Calculated properties

compound & space group & system & theory & remark & result \\
\hline
AbA AbA-stacked MoSSe bilayer with the lower layer ordered Se-Mo-S and the upper layer S-Mo-Se, from the bottom & - & 1 GPa out-of-plane compression, bottom-to-top site notation, anions capitalized & LDA & not checked against measurements & energy (enthalpy) relative to AbA BcB stacking 118.38 meV per unit cell; interlayer spacing between the facing atomic planes 3.463 Å \\
reaction Ni(dmap)2* → Ni(CH3N(CH3)CHCH(CH3)O)(dmap)* + H* on Ni/Si-terminated NiSi(111) precovered with 3.9 CH3 per nm² & - & 1.54 nm² cell, dmap: 1-dimethylamino-2-propoxide & optB88-vdW//rev-vdW-DF2 & the same calculation in rev-vdW-DF2 missed its lab check on clean surfaces' barriers; the layer rearranges into a higher form than its reference, and a lower one may exist & energy of the transition state relative to the gas-phase reactant -0.70 eV \\
monoclinic gallium oxide & - & Mn$_{Ga}$ center, octahedral Ga site, charge state +1, 3 unpaired electrons, no free-carrier scattering, direction-averaged & HSE06 (partly with r2SCAN force constants) + T-matrix and Boltzmann transport & the same calculation in r2SCAN missed its lab check on dopants that give free carriers; the defect's scattering is probably a little low; leaves out scattering by the defect's spin or reorientation & threshold defect concentration (lowering the lattice thermal conductivity at 300 K by 10%) 2.6e+20 cm⁻³ \\
reaction Ru(EtCp)2* + H* → Ru(EtCp)* + EtCpH* on Al/Ru-terminated RuAl(110) & - & EtCpH: 1-ethylcyclopentadiene & RPBE//rev-vdW-DF2 & the path may rise further; only an estimate, as no saddle converged & activation barrier from the separately adsorbed reactants 2.50 eV \\
zinc-blende ZnS & F-43m & Rh on Zn's site & r2SCAN with HSE06 band edges & - & zero phonon line (hole capture at charge -1) 2.39 eV; relaxation energy (hole capture at charge -1) 0.42 eV; mean phonon energy (hole capture at charge -1) 25 meV; lower bound on the Huang Rhys factor (hole capture at charge -1) 16.9; classical barrier to nonradiative capture (hole capture at charge -1) 2.34 eV; emission width at 300 K (hole capture at charge -1) 0.36 eV \\
HfF$_4$(100) slab & - & reaction Hf(OH)3* + F* → Hf vacancy + HfF(OH)3(g) at a top Hf atom (originally bonded to 6 F), 1.52 nm² surface cell & r2SCAN+rVV10 & not checked against measurements & desorption energy of the etch product 4.44 eV \\
the gas-phase dissociation Hf(OMe)4(PMe3) → Hf(OMe)3(PMe3) + OCH3 & - & - & ωB97M-V//ωB97X-D3(BJ) & not checked against measurements & bond dissociation energy at 0 K 5.04 eV \\
amorphous In-Ga-Zn-O (In:Ga:Zn = 2:3:1) & - & O atom (bonded to 1 In and 3 Ga at 1.90 to 2.56 Å), undefected host, quenched structure no. 5 & r2SCAN with semicore states & such values missed their lab check; a learned potential made the glass; the sign means little, as η is near 1 & quadrupole coupling C_Q of ¹⁷O 2.00 MHz \\
amorphous ternary oxide containing gallium and zinc in a mole ratio of 1 to 5 & - & O atom (neighbours Zn at 1.87 Å (which has 4 O), Zn at 1.89 Å (4 O), Zn at 1.90 Å (4 O)), defect-free quenched configuration #3, spectral broadening 1 eV, measured ZnO peak used as the energy calibration standard & LAK with a full core hole on r2SCAN geometries & such values missed their lab check; a learned potential made the glass & onset of the O K-edge absorption (where the cross-section reaches 0.25 Mb) 531.53 eV; centroid of the O K-edge absorption (over 528 to 548 eV) 538.62 eV; peak energy of the O K-edge absorption (1st of 3 peaks) 534.7 eV; peak energy of the O K-edge absorption (2nd of 3 peaks) 542.4 eV; peak energy of the O K-edge absorption (3rd of 3 peaks) 544.3 eV \\
monoclinic HfO$_2$(-111) fluorinated to 18.3 F atoms/nm² & - & surface Hf atom (bonded to 3 O, 4 F and H; 2.2 Å below the adsorbate-free surface's top heavy atom) beside intact adsorbed ZnEt2, areal coverage of 0.76 per square nanometer & r2SCAN on r2SCAN+rVV10 geometries & the surface is metastable, as it has a lower form; a bond of the surface opens; less sure, as electrons probably drifted into a level that the hole pulls down & Bader charge of Hf (with the core hole, counting its charge) 2.74 e \\
TiN(111), with a full layer of O in the places of the next N, and H on one O in three & - & reaction O-H* + AlMe3 → O-AlMe2* + CH4 (first ligand exchange), 0.93 nm² cell & r2SCAN+rVV10 & not checked against measurements & adsorption energy before reaction (negative if bound) -1.70 eV; reaction energy (from the separated reactants to the separated products) -2.04 eV; reaction energy (from the separated reactants to the separated products, at the best site found) -2.47 eV; reaction energy (from the separated reactants to the adsorbed products, before desorption) -2.25 eV; desorption energy of the gaseous product 0.21 eV \\
Au diffusion along the coincidence interface between Rh (111) and the O-terminated (0001) face of α-quartz SiO$_2$ & - & 13:4 heterointerface supercell, azimuthal angle 13.9°, misfit strain of -1.5% and -1.5% accommodated in SiO$_2$ & r²SCAN & this method missed its lab check; an idealized interface & segregation energy from its most stable site in bulk Rh (negative if bound) -0.87 eV \\
adsorbed Cu monomer on Pt(111) stretched biaxially by 1.5% & - & - & PBEsol & not checked against measurements & hopping diffusion barrier in the easiest direction 0.202 eV \\
SiBCN (amorphous, 8 at% H, model formula Si$_{28}$B$_{24}$N$_{54}$C$_8$H$_{10}$) & - & reaction Si-N + CH3OH → Si-OCH3 + H-N of one molecule with one Si-N bond, at one 1.77 Å bond picked for a low transition state, with the attacked Si bonded to 3 N and 1 C, and the leaving N to 1 H, 1 B and 1 Si at angles of 108° and 146° to the bond & r2SCAN+rVV10 & barely checked against measurements; the glass is a bond-switching model; other bonds change too; this glass's gap and easiest reactions may be those of defects; probably about 0.2 eV too low, to judge by coupled cluster on molecules & transition-state energy (relative to the free gas and the empty glass) -0.19 eV; activation barrier (from the molecule's lowest state beside the bond) 0.13 eV \\
AlH(N(CH3)2)2 adsorbed on Al/Cu-terminated θ-CuAl2(101) & - & - & optB88-vdW//rev-vdW-DF2 & the same calculation in rev-vdW-DF2 missed its lab check & adsorption energy (negative if bound) -2.41 eV; formation energy (against Al(s), CH4(g), NH3(g) and H2(g)) 0.97 eV \\
amorphous ternary oxide containing gallium and zinc in a mole ratio of 1 to 2 & - & Zn atom (bonded to 4 O; 3.72 Å from the defect) at interstitial H (charge -1; as H on metal; nearest metals Zn at 1.7 Å, Zn at 1.7 Å, Zn at 2.6 Å, Ga at 2.7 Å and Zn at 2.7 Å) & r²SCAN & such values missed their lab check; a learned potential made the glass; usually not the lowest form at this charge & quadrupole coupling C_Q of ⁶⁷Zn 18.1 MHz; field-gradient asymmetry η 0.40 \\
Nb cluster of 3 atoms on β-Si$_3$N$_4$(10-10) carrying 4.5 NH$_2$/nm² and 4.5 NH/nm² & - & most stable configuration found, no reaction with the surface & rev-vdW-DF2 & the same calculation in r2SCAN+rVV10 missed its lab check; rests on an intact structure that is metastable against reacting with the surface; the flat form isn't level & binding energy per atom against isolated adatoms (positive if bound) 2.46 eV; energy per atom relative to the bulk metal 3.06 eV \\
AlI$_4$* → AlI$_3$* + I* step on Al-terminated D0₂₃-ZrAl$_3$(110) & - & - & r2SCAN+rVV10//rev-vdW-DF2 & this method puts whole depositions too far uphill & reaction energy (each species adsorbed separately) -1.34 eV \\
manganese interstitial in amorphous HfO$_2$ & - & averaged over the lowest-energy site in each cell & r²SCAN & not checked against measurements; a learned potential made the glass & transition level above valence band (+4/+3) 0.61 eV; transition level above valence band (+3/+2) 1.54 eV \\
(2×1)-reconstructed silicon (100) surface with one fluorine atom bonded to each dimer atom & - & recoil ejection of SiF from the surface, θ = 50° from the outward normal, φ random over open azimuths, SiF kicked as a whole, 3 Si-Si surface bonds, Si 1.51 Å beneath the highest atom, 1.18 nm² cell, T = 0 K & r²SCAN & Bader's method divides the host's own bonds unreliably & Bader charge of the kicked Si (before the kick) 0.82 e; mean Bader charge of the Si bonded to it (before the kick) 0.26 e \\
gallium arsenide & - & As$_{Ga}$–V$_{Ga}$ center, overall spin moment 1 μB when the defect charge is 0, 0 μB when it is -1 & HSE06 & from an extrapolated curve; such barriers missed their lab check, and real ones can be far lower & classical capture barrier from the configuration-coordinate curves (electron capture at charge 0) 0.48 eV; Marcus capture barrier (electron capture at charge 0) 1.06 eV; classical capture barrier from the configuration-coordinate curves (hole capture at charge -1) 0.09 eV; Marcus capture barrier (hole capture at charge -1) 0.03 eV \\
extra O atom at an interstitial site near the amorphous SiO$_2$/amorphous InGaZnO$_4$ interface & - & d = 3.7 Å from interface 1 into a-InGaZnO$_4$, bonding: 1 O (q = +2), 2 Ga + 1 In (q = -2) & HSE06 & one site in one model; the glass itself may hold the carrier; includes a wider rearrangement of the stack; the defect moves or rebonds away from this site; not converged with the cell's size; its depth differs with its charge; this method missed its lab check & transition level above valence band of amorphous SiO2 (0/-2) 2.37 eV; transition level below conduction band of amorphous SiO2 (0/-2) 5.11 eV \\
MoOCl$_3$_ads → MoOCl$_2$_ads + Cl_ads on silicon-terminated Mo$_5$Si$_3$(110) & - & - & rev-vdW-DF2 & this method missed its lab check; the barrier may be too low, as DFT didn't follow the whole path & energy of the transition state relative to the gas-phase reactant -3.25 eV \\
clean Ir(111) surface & - & I atom (bonded to Ti, and to Ir of the surface) of intact adsorbed TiI4, areal coverage of 0.98 per square nanometer & r2SCAN on r2SCAN+rVV10 geometries & partly dissociated, with a bond stretched by over 18%; at best metastable, as a reacted form is lower & Bader charge of I (ground state) -0.35 e; Bader charge of I (with the core hole, counting its charge) 0.02 e; adsorbate's gain of Bader electrons with the core hole (which overstates the charge transfer) 0.79 \\
a single In adatom at a close-packed step of Al(100) & - & - & r2SCAN+rVV10 & this method missed its lab check on metal adatoms & adsorption energy at the step's foot, from the free atom (negative if bound) -2.889 eV \\
gas-phase dissociation ScCl3(NCMe) → ScCl3 + MeCN & - & NCMe: acetonitrile & CCSD(T)//ωB97X-D3(BJ) & not checked against measurements & bond dissociation energy at 0 K 1.49 eV \\
MgZnO$_2$ (magnesium zinc oxide) & Pmc2$_1$ & N$_{i}$ center, ordered alloy, chemical potentials referenced to the elemental phases & rev-vdW-DF2 with HSE06 band edges & a lower state may be missing; not checked against measurements & formation energy with Fermi level in mid gap 3.84 eV; most stable charge with Fermi level in mid gap 1 e \\
InSb (F-43m) with Ge on 1.56% of the Sb sites (2.3×10²⁰ cm⁻³) & - & periodic array of neutral dopants, at the undoped r2SCAN+rVV10 lattice & r²SCAN & not checked against measurements & mean linear lattice strain if the cell were freed -0.112 %; linear lattice strain per dopant density -4.97 Å³; calculated change in the band gap from the dopants' lattice strain alone 0.020 eV \\
aqueous cleavage of the Si-N bond of SiCl(OH)2-NHSiH3 (a cluster model of nitride with leftover Cl) by two HF & - & reactants plus 3 explicit H2O, preformed etchant complex conc. 1 M, associative mechanism & r2SCAN-D4/SMD//B3LYP-D4 & this method missed its lab check; the change with temperature is unreliable; ωB97M-V's Si-N barriers are far below those from measured etch rates & log10 of the Eyring rate per bond in s⁻¹ (80 °C, 1 mol/L of preassociated etchant) 4.6 \\
c-boron nitride & - & Mg$_{B}$–Mg$_{B}$ center, charge-state-specific ground-state geometry & DD-r2SCAN & the pair may not be bound; not checked against measurements & transition level above valence band (-1/-2) 2.24 eV; pressure coefficient of the transition level's height above the valence band (-1/-2) 4 meV/GPa; pressure coefficient of the transition level's depth below the conduction band (-1/-2) 0 meV/GPa \\
gas-phase protolysis TiCpCl3 + N2H4 → Ti(NH2NH)CpCl2 + HCl & - & - & transition-state theory with Eckart tunneling on r2SCAN-D4//ωB97X-D3(BJ) & the same calculation in ωB97M-V missed its lab check on rates; one step's saddle wasn't found in DFT & log10 of the rate constant in cm³ molecule⁻¹ s⁻¹ (100 °C, high-pressure limit) -16.7; log10 of the rate constant in cm³ molecule⁻¹ s⁻¹ (200 °C, high-pressure limit) -16.6; log10 of the rate constant in cm³ molecule⁻¹ s⁻¹ (300 °C, high-pressure limit) -16.5; log10 of the rate constant in cm³ molecule⁻¹ s⁻¹ (400 °C, high-pressure limit) -16.4 \\
B–O bond breaking by HF$_2$⁻(aq) in the B(OH)$_2$-OSi(OH)$_3$ cluster model of borosilicate glass & - & with 6 extra explicit water molecules and 1 M etchant, via an associative route & ωB97M-V/C-PCM//B3LYP-D4 & this method missed its lab check & Gibbs energy barrier at 25 °C (largest rise from the reactants or any minimum reached first) 38.5 kJ/mol; log10 of the Eyring rate per bond in s⁻¹ (25 °C, 1 mol/L of etchant) 6.1 \\